## NiAl (Pm-3m), interstitial chlorine (Cl$_{\mathrm{i}}$), under 1 bar each of HCl and H2, if no compound forms
r²SCAN+rVV10 on rescaled r²SCAN geometries results
remark: not checked against measurements; the small cell strains the interstitial, raising its energy
log10 of the equilibrium concentration of dissolved Cl in atoms per host atom at 100 °C: -93.9
log10 of the equilibrium concentration of dissolved Cl in atoms per host atom at 400 °C: -54.1
log10 of the equilibrium concentration of dissolved Cl in atoms per host atom at 800 °C: -35.6

## Pd (Fm-3m), bound vacancy–chlorine pair, vacancies in equilibrium, under 1 bar of Cl2, if no compound forms
PBEsol on rescaled r²SCAN geometries results
remark: not checked against measurements; run without spin, though r2SCAN would give the crystal moments
log10 of the equilibrium concentration of dissolved Cl in atoms per host atom at 100 °C: -21.5
log10 of the equilibrium concentration of dissolved Cl in atoms per host atom at 400 °C: -13.1
log10 of the equilibrium concentration of dissolved Cl in atoms per host atom at 800 °C: -9.2

## Al$_3$Sc (Pm-3m), interstitial chlorine (Cl$_{\mathrm{i}}$), under 1 bar of Cl2, if no compound forms
DFT-r2SCAN results
remark: not checked against measurements
log10 of the equilibrium concentration of dissolved Cl in atoms per host atom at 100 °C: -49.0
log10 of the equilibrium concentration of dissolved Cl in atoms per host atom at 400 °C: -28.7
log10 of the equilibrium concentration of dissolved Cl in atoms per host atom at 800 °C: -19.2

## Cu (Fm-3m), bound vacancy–chlorine pair, vacancies in equilibrium, under 1 bar each of HCl and H2, if no compound forms
RPBE on rescaled r²SCAN geometries results
remark: not checked against measurements
log10 of the equilibrium concentration of dissolved Cl in atoms per host atom at 100 °C: -40.2
log10 of the equilibrium concentration of dissolved Cl in atoms per host atom at 400 °C: -24.0
log10 of the equilibrium concentration of dissolved Cl in atoms per host atom at 800 °C: -16.3

## Rh (Fm-3m), interstitial chlorine (Cl$_{\mathrm{i}}$), under 1 bar of Cl2, if no compound forms
RPBE on rescaled r²SCAN geometries results
remark: not checked against measurements; the small cell strains the interstitial, raising its energy
log10 of the equilibrium concentration of dissolved Cl in atoms per host atom at 100 °C: -77.3
log10 of the equilibrium concentration of dissolved Cl in atoms per host atom at 400 °C: -45.1
log10 of the equilibrium concentration of dissolved Cl in atoms per host atom at 800 °C: -30.2

## RuAl (Pm-3m), interstitial Cl, under 1 bar each of HCl and H2, if no compound forms
PBEsol on rescaled r²SCAN geometries results
remark: not checked against measurements
log10 of the equilibrium concentration of dissolved Cl in atoms per host atom at 100 °C: -78.0
log10 of the equilibrium concentration of dissolved Cl in atoms per host atom at 400 °C: -45.6
log10 of the equilibrium concentration of dissolved Cl in atoms per host atom at 800 °C: -30.5

## Ta (Im-3m), bound vacancy–chlorine pair, vacancies in equilibrium, under 1 bar of Cl2, if no compound forms
DFT-r2SCAN results
remark: not checked against measurements
log10 of the equilibrium concentration of dissolved Cl in atoms per host atom at 100 °C: -24.0
log10 of the equilibrium concentration of dissolved Cl in atoms per host atom at 400 °C: -14.9
log10 of the equilibrium concentration of dissolved Cl in atoms per host atom at 800 °C: -10.7

## Ni$_3$Al (Pm-3m), interstitial chlorine (Cl$_{\mathrm{i}}$), under 1 bar each of HCl and H2, if no compound forms
DFT-r2SCAN results
remark: not checked against measurements; run without spin, though r2SCAN would give the crystal moments; the small cell strains the interstitial, raising its energy
log10 of the equilibrium concentration of dissolved Cl in atoms per host atom at 100 °C: -73.9
log10 of the equilibrium concentration of dissolved Cl in atoms per host atom at 400 °C: -43.2
log10 of the equilibrium concentration of dissolved Cl in atoms per host atom at 800 °C: -28.9

## Mo (Im-3m), bound vacancy–chlorine pair, vacancies in equilibrium, under 1 bar each of HCl and H2, if no compound forms
RPBE on rescaled r²SCAN geometries results
remark: not checked against measurements
log10 of the equilibrium concentration of dissolved Cl in atoms per host atom at 100 °C: -61.2
log10 of the equilibrium concentration of dissolved Cl in atoms per host atom at 400 °C: -35.7
log10 of the equilibrium concentration of dissolved Cl in atoms per host atom at 800 °C: -23.8

## RhAl (Pm-3m), interstitial Cl, under 1 bar each of HCl and H2, if no compound forms
DFT-r2SCAN results
remark: not checked against measurements; the small cell strains the interstitial, raising its energy
log10 of the equilibrium concentration of dissolved Cl in atoms per host atom at 100 °C: -115.4
log10 of the equilibrium concentration of dissolved Cl in atoms per host atom at 400 °C: -66.1
log10 of the equilibrium concentration of dissolved Cl in atoms per host atom at 800 °C: -43.1

## Pt (Fm-3m), bound vacancy–chlorine pair, vacancies in equilibrium, under 1 bar each of HCl and H2, if no compound forms
DFT-r2SCAN results
remark: not checked against measurements; run without spin, though r2SCAN would give the crystal moments
log10 of the equilibrium concentration of dissolved Cl in atoms per host atom at 100 °C: -52.0
log10 of the equilibrium concentration of dissolved Cl in atoms per host atom at 400 °C: -30.5
log10 of the equilibrium concentration of dissolved Cl in atoms per host atom at 800 °C: -20.5

## CoAl (Pm-3m), interstitial chlorine (Cl$_{\mathrm{i}}$), under 1 bar of Cl2, if no compound forms
RPBE on rescaled r²SCAN geometries results
remark: not checked against measurements; run without spin, though r2SCAN would give the crystal moments; the small cell strains the interstitial, raising its energy
log10 of the equilibrium concentration of dissolved Cl in atoms per host atom at 100 °C: -99.9
log10 of the equilibrium concentration of dissolved Cl in atoms per host atom at 400 °C: -57.3
log10 of the equilibrium concentration of dissolved Cl in atoms per host atom at 800 °C: -37.5

## Mo3Al (Pm-3n), interstitial Cl, under 1 bar each of HCl and H2, if no compound forms
PBEsol on rescaled r²SCAN geometries results
remark: not checked against measurements
log10 of the equilibrium concentration of dissolved Cl in atoms per host atom at 100 °C: -99.2
log10 of the equilibrium concentration of dissolved Cl in atoms per host atom at 400 °C: -57.4
log10 of the equilibrium concentration of dissolved Cl in atoms per host atom at 800 °C: -37.9

## IrAl (Pm-3m), interstitial Cl, under 1 bar of Cl2, if no compound forms
DFT-r2SCAN results
remark: not checked against measurements; the real crystal is probably full of vacancies, unlike this ideal one; the small cell strains the interstitial, raising its energy
log10 of the equilibrium concentration of dissolved Cl in atoms per host atom at 100 °C: -120.2
log10 of the equilibrium concentration of dissolved Cl in atoms per host atom at 400 °C: -68.6
log10 of the equilibrium concentration of dissolved Cl in atoms per host atom at 800 °C: -44.6

## TiSi$_2$ (Fddd), interstitial chlorine (Cl$_{\mathrm{i}}$), Cl takes a site of Si and pushes that atom out, under 1 bar of Cl2, if no compound forms
DFT-r2SCAN results
remark: not checked against measurements
log10 of the equilibrium concentration of dissolved Cl in atoms per host atom at 100 °C: -50.7
log10 of the equilibrium concentration of dissolved Cl in atoms per host atom at 400 °C: -30.1
log10 of the equilibrium concentration of dissolved Cl in atoms per host atom at 800 °C: -20.5

## PtAl$_2$ (Fm-3m), interstitial chlorine (Cl$_{\mathrm{i}}$), under 1 bar of Cl2, if no compound forms
r²SCAN+rVV10 on rescaled r²SCAN geometries results
remark: not checked against measurements; a lower, broken-up form of the interstitial isn't counted
log10 of the equilibrium concentration of dissolved Cl in atoms per host atom at 100 °C: -32.6
log10 of the equilibrium concentration of dissolved Cl in atoms per host atom at 400 °C: -19.3
log10 of the equilibrium concentration of dissolved Cl in atoms per host atom at 800 °C: -13.0

## Ru (P63/mmc), Cl trapped at a vacancy, vacancies in equilibrium, under 1 bar of Cl2, if no compound forms
r²SCAN+rVV10 on rescaled r²SCAN geometries results
remark: not checked against measurements
log10 of the equilibrium concentration of dissolved Cl in atoms per host atom at 100 °C: -52.1
log10 of the equilibrium concentration of dissolved Cl in atoms per host atom at 400 °C: -30.7
log10 of the equilibrium concentration of dissolved Cl in atoms per host atom at 800 °C: -20.7

## W (Im-3m), interstitial chlorine (Cl$_{\mathrm{i}}$), under 1 bar each of HCl and H2, if no compound forms
RPBE on rescaled r²SCAN geometries results
remark: not checked against measurements
log10 of the equilibrium concentration of dissolved Cl in atoms per host atom at 100 °C: -129.9
log10 of the equilibrium concentration of dissolved Cl in atoms per host atom at 400 °C: -74.2
log10 of the equilibrium concentration of dissolved Cl in atoms per host atom at 800 °C: -48.3

## Ta$_2$N (P-31m), interstitial chlorine (Cl$_{\mathrm{i}}$), Cl takes a site of N and pushes that atom out, under 1 bar of Cl2, if no compound forms
DFT-r2SCAN results
remark: not checked against measurements; the lowest interstitial has a host atom off its site, which may take a high barrier to reach
log10 of the equilibrium concentration of dissolved Cl in atoms per host atom at 100 °C: -77.8
log10 of the equilibrium concentration of dissolved Cl in atoms per host atom at 400 °C: -45.4
log10 of the equilibrium concentration of dissolved Cl in atoms per host atom at 800 °C: -30.4

## ScAl (Pm-3m), interstitial Cl, under 1 bar of Cl2, if no compound forms
DFT-r2SCAN results
remark: not checked against measurements
log10 of the equilibrium concentration of dissolved Cl in atoms per host atom at 100 °C: -16.5
log10 of the equilibrium concentration of dissolved Cl in atoms per host atom at 400 °C: -11.2
log10 of the equilibrium concentration of dissolved Cl in atoms per host atom at 800 °C: -8.7

## Ir (Fm-3m), bound vacancy–chlorine pair, vacancies in equilibrium, under 1 bar each of HCl and H2, if no compound forms
RPBE on rescaled r²SCAN geometries results
remark: not checked against measurements
log10 of the equilibrium concentration of dissolved Cl in atoms per host atom at 100 °C: -76.9
log10 of the equilibrium concentration of dissolved Cl in atoms per host atom at 400 °C: -44.4
log10 of the equilibrium concentration of dissolved Cl in atoms per host atom at 800 °C: -29.2